Simulation summary

Within vdW-DF2, MnNi10 [C2/m] (uniaxially strained by +1.2% along [010]) is found to have a magnetization M of 0.8 μB per atom.
Ti2CrCN2 [Fmm2] (at 4 GPa) was studied in r2SCAN, where its magnetization M equals 0.0 μB per atom.
GdCdAsO [P4/nmm] (-1.6% biaxial strain in the (001) plane) was studied in r²SCANh, where its magnetization M equals 1.8 μB per atom.
Within LDA+U, CsAuMnTe2 [Cmme] (moments aligned ↑↑↓) is found to have a magnetization M of 0.3 μB per atom.
beta-Fe2PO5 was studied in WC (remark: not the ground state), where its magnetization M equals 1.1 μB per atom.
Ti2NbVO8 [Pmmm] was studied in r2SCAN, where its magnetization M equals 0.1 μB per atom.
KCdCrBr6 [P312] was studied in PBEsol, where its magnetization M equals 0.3 μB per atom.
WCo4Al [F-43m] was studied in r2SCAN (remark: doubtful), where its magnetization M equals 0.9 μB per atom.
Mn3Fe9Co2Ni [Cm] was studied in HSE06, where its magnetization M equals 2.7 μB per atom.
FeCoSi [P3m1] ((11-20) plane strained biaxially by -1%) was studied in MGGAC, where its magnetization M equals 1.0 μB per atom.
Within PBEsol+SOC, Cu2Cr3SbS8 [R-3m] is found to have a magnetization M of 0.6 μB per atom.
Within r2SCAN, FeGe2 [I4/mcm] is found to have a magnetization M of 0.6 μB per atom.